DFT results

At the rev-vdW-DF2 level, Bi1 Sb1 W1 in No. 139 shows a density of states within about 0.2 eV of the Fermi level of 0.491 states/eV per atom.
At the GGA-PBEsol level, In1 La2 Mg1 Ni1 in No. 123 (+1.5% shear strain between [110] and [001]) shows a density of states within about 0.2 eV of the Fermi level of 0.835 states/eV per atom, an energy relative to the unstrained cell of 0.421 meV/atom and a shear stress of 0.332 GPa.
According to GGA-PBEsol, CdSnSeTe in I-4m2 has a density of states within about 0.2 eV of the Fermi level of 0.220 states/eV per atom.
According to HSE, Ge1 Mn2 W1 in No. 123 (+2.25% biaxial strain in the (001) plane, other dimensions held) has a density of states within about 0.2 eV of the Fermi level of 0.153 states/eV per atom and a mean Fermi velocity of 5.652 10⁵ m/s.
According to GGA-PBEsol, Cr1 Ta3 Zr2 in No. 166 has a density of states within about 0.2 eV of the Fermi level of 1.537 states/eV per atom.
At the AM05 level, Ba1 In4 Sb2 in No. 12 shows a density of states within about 0.2 eV of the Fermi level of 0.307 states/eV per atom.
At the HSE12s level, FeCo3Si2 in C2/m (at 2.5 GPa) shows a density of states within about 0.2 eV of the Fermi level of 0.093 states/eV per atom, a spin polarisation near the Fermi level of 88.42 % and a largest spin moment on one atom of 3.419 μB.
According to GGA-PBEsol, Mg2 Sc2 Ti1 in No. 139 has a density of states within about 0.2 eV of the Fermi level of 0.870 states/eV per atom, a shear modulus (Hill average) of 34.49 GPa, a Young's modulus (Hill average) of 85.83 GPa, an elastic constant C11 of 113.3 GPa, an elastic constant C12 of 11.22 GPa and an elastic constant C13 of 43.51 GPa.
At the SCAN level, Cr2 N4 Nb1 W1 in No. 156 shows a density of states within about 0.2 eV of the Fermi level of 0.366 states/eV per atom.
At the MS-PBEl level, Ta2WB6 in R-3m (-1% uniaxial strain along [11-20]) shows a density of states within about 0.2 eV of the Fermi level of 0.344 states/eV per atom, an energy relative to the unstrained cell of 1.513 meV/atom and a uniaxial stress, positive in tension of -5.171 GPa.
According to r²SCAN, Cr2 N5 Ti1 W2 in No. 156 (+1% biaxial strain in the (0001) plane) has a density of states within about 0.2 eV of the Fermi level of 0.432 states/eV per atom, a spin polarisation near the Fermi level of 71.52 % and a largest spin moment on one atom of 1.800 μB.
According to HSE12+SOC, ordered CaAl1.5Ga2.5 in No. 6 has a density of states within about 0.2 eV of the Fermi level of 0.131 states/eV per atom.
According to TASK, Cd2Sn2STe3 in Pmmm has a density of states within about 0.2 eV of the Fermi level of 0.141 states/eV per atom.
According to rVV10, Zr2TaS5Te in Cm (remark: doubtful) has a density of states within about 0.2 eV of the Fermi level of 0.466 states/eV per atom.
At the HSE level, In7 Te1 in No. 225 (-1.5% uniaxial strain along [110]) (remark: doubtful: the k-mesh, or the interpolation on it, may be too coarse) shows a density of states within about 0.2 eV of the Fermi level of 0.403 states/eV per atom, an energy relative to the unstrained cell of -0.824 meV/atom and a uniaxial stress, positive in tension of 0.420 GPa.
According to optB88-vdW, In3 Mg2 in No. 166 (-4.5% biaxial strain in the (11-20) plane, other dimensions held) has a density of states within about 0.2 eV of the Fermi level of 0.324 states/eV per atom.